Computed values

At the DD-PBE0 on HSE06 geometries level, a hydrogen interstitial adjacent to hafnium-site lanthanum (H_i–La_Hf) in monoclinic hafnium dioxide [P2_1/c] (charge -1, spin 1/2, about C1 symmetry, nucleus: Hf with 7 O at 2.07 to 2.27 Å, 3.15 Å from the atom with the most spin) (remark: this charge is never the stable one) shows a spin-up minus spin-down electron count in the atom's Voronoi cell of 0.184 electrons.
At the DD-PBE0 on HSE06 geometries level, F on O's site next to a vacancy of O in HfZrO4 [Pc] (polar orthorhombic phase, Hf and Zr in alternate (001) planes, charge 0, spin 1/2, on the O site with 2 Hf and 1 Zr at a mean 2.11 Å and the O site with 2 Hf and 2 Zr at a mean 2.19 Å, about C1 symmetry, nucleus: Hf with 5 O at 2.09 to 2.22 Å and 1 F at 2.19 Å, 3.21 Å from the atom with the most spin) shows a spin-up minus spin-down electron count in the atom's Voronoi cell of 0.174 electrons.
According to HSE06, a hydrogen interstitial (H_i) in silicon (charge 0, spin 1/2, about D3d symmetry, nucleus: Si with 1 H at 1.62 Å and 3 Si at 2.32 Å, with the most spin, mean of 2 alike) (remark: this charge is never the stable one; probably depends on the cell's size) has a spin-up minus spin-down electron count in the atom's Voronoi cell of 0.159 electrons, a site-projected net spin of s character (PAW sphere) of 0.012 electrons, an integrated p spin density inside the atomic PAW sphere of 0.071 electrons and a d-orbital spin population in the atom's PAW sphere of -0.001 electrons.
At the PBEsol on HSE06 geometries level, a silicon–germanium divacancy (V_Si–V_Ge) in zinc-blende SiGe (an ordered alloy, charge -3, spin 1/2, about C1 symmetry, nucleus: Ge with 3 Si at 2.42 to 2.45 Å, 3.41 Å from the atom with the most spin) (remark: sensitive to the k-mesh) shows a spin-up minus spin-down electron count in the atom's Voronoi cell of 0.107 electrons.
At the PBEsol on HSE06 geometries level, N on O's site next to interstitial H in monoclinic ZrO2 [P21/c] (charge -1, spin 1/2, on the O site with 3 Zr at a mean 2.09 Å, about C1 symmetry, nucleus: Zr with 7 O at 2.03 to 2.28 Å, 3.35 Å from the atom with the most spin) (remark: this charge is never the stable one) shows a spin-up minus spin-down electron count in the atom's Voronoi cell of 0.056 electrons.
According to PBEsol on HSE06 geometries, an indium vacancy (V_In) in indium(III) phosphide (charge -1, spin 1, about C2v symmetry, nucleus: P with 4 In at 2.56 to 2.57 Å, 4.09 Å from the atom with the most spin, mean of 4 alike) (remark: a lower, rearranged state exists; the ground state is unsure) has a spin-up minus spin-down electron count in the atom's Voronoi cell of 0.046 electrons.
According to PBEsol on HSE06 geometries, Sb on N's site in beta-Si3N4 [P63/m] (charge -3, spin 1/2, on the N site with 3 Si at a mean 1.74 Å, about C1 symmetry, nucleus: Si with 4 N at 1.71 to 1.82 Å, 2.69 Å from the atom with the most spin) (remark: this charge is never the stable one) has a spin-up minus spin-down electron count in the atom's Voronoi cell of 0.048 electrons.
According to DD-PBE0 on HSE06 geometries, oxygen-site fluorine (F_O) in cubic yttrium(III) oxide (charge 0, spin 1/2, about C1 symmetry, nucleus: Y with 6 O at 2.24 to 2.37 Å, 3.67 Å from the atom with the most spin) (remark: this charge is never the stable one) has a spin-up minus spin-down electron count in the atom's Voronoi cell of 0.132 electrons.
According to r2SCAN on HSE06 geometries, interstitial F next to interstitial F in alpha-quartz SiO2 [P3221] (charge -1, spin 1/2, about C1 symmetry, nucleus: F with 1 Si at 1.70 Å, part of the defect, 2.46 Å from the atom with the most spin) (remark: this charge is never the stable one; HSE06, which gave the structure, may spread the hole too far) has a spin-up minus spin-down electron count in the atom's Voronoi cell of 0.002 electrons.
According to r2SCAN on HSE06 geometries, a carbon vacancy adjacent to carbon-site oxygen (V_C–O_C) in 4H-silicon carbide (4H polytype, charge +1, spin 1/2, on the hexagonal site of C and the quasi-cubic site of C, about Cs symmetry, nucleus: Si with 2 C at 2.02 to 2.03 Å and 3 Si at 2.35 to 2.63 Å, 2.62 Å from the atom with the most spin) has a spin-up minus spin-down electron count in the atom's Voronoi cell of 0.099 electrons.
According to PBEsol on HSE06 geometries, a zinc vacancy adjacent to zinc-site tin (V_Zn–Sn_Zn) in zinc(II) oxide (charge +2, spin 1, about Cs symmetry, nucleus: Sn with 5 O at 1.93 to 2.33 Å, part of the defect, 4.42 Å from the atom with the most spin) has a spin-up minus spin-down electron count in the atom's Voronoi cell of -0.001 electrons.
At the HSE06 level, an aluminum vacancy adjacent to aluminum-site silicon (V_Al–Si_Al) in α-aluminium oxide (charge -1, spin 1/2, about C1 symmetry, nucleus: Si with 6 O at 1.75 to 1.88 Å, part of the defect, 5.48 Å from the atom with the most spin) shows a spin-up minus spin-down electron count in the atom's Voronoi cell of 0.000 electrons.